Computed values

Crystal; Case; Theory; Remark; Result
cubic O3Y2; (H_i–Hf_Y) defect complex; HSE06; at or just beyond a band edge in HSE06; "(1-/2-) thermodynamic transition level above the valence band edge 5.80 eV; (1-/2-) thermodynamic transition level below the conduction band edge -0.14 eV"
double perovskite La2MgO6Ti; Mn_Mg; HSE06; -; "(2+/1+) thermodynamic transition level above the valence band edge 2.20 eV; (2+/1+) thermodynamic transition level below the conduction band edge 2.74 eV; (1+/0) thermodynamic transition level above the valence band edge 2.74 eV; (1+/0) thermodynamic transition level below the conduction band edge 2.20 eV"